alpha-Al2O3, Co in an interstitial position (Co_i), charge +2, spin 3/2, about Ci symmetry, nucleus: Al with 6 O at 1.83 to 2.03 Å, 3.69 Å from the atom with the most spin, mean of 2 alike by DFT-HSE06 (remark: the isotropic part lacks core polarization) => smallest-magnitude principal value of the ²⁷Al hyperfine tensor 1.04 MHz, intermediate-magnitude principal value of the ²⁷Al hyperfine tensor 1.15 MHz, largest-magnitude principal value of the ²⁷Al hyperfine tensor 2.68 MHz
wurtzite AlN (P63mc), Hf substitutional on Al complexed with a Ga substitutional on Al (Hf_Al–Ga_Al), charge 0, spin 1/2, about C1 symmetry, nucleus: Al with 4 N at 1.90 to 1.92 Å, 2.98 Å from the atom with the most spin by DFT-HSE06 (remark: the isotropic part lacks core polarization) => smallest-magnitude principal value of the ²⁷Al hyperfine tensor -0.28 MHz, intermediate-magnitude principal value of the ²⁷Al hyperfine tensor -0.31 MHz, largest-magnitude principal value of the ²⁷Al hyperfine tensor 23.7 MHz